Calculated properties

PBEsol on r2SCAN geometries gives In impurity in hafnium carbide HfC (No. 225) (element-rich limits at μi = μi(pure element) or where a vacancy formation energy reaches zero, other compounds neglected) (remark: the same calculation in r2SCAN missed its lab check; this route is in doubt) a Hf-rich equilibrium activation enthalpy of diffusion via V_Hf, with its most stable site as the zero of energy of 11.67 eV and an activation energy for Hf-vacancy-mediated diffusion at equilibrium under C-rich conditions, referenced to the most stable site of 10.01 eV.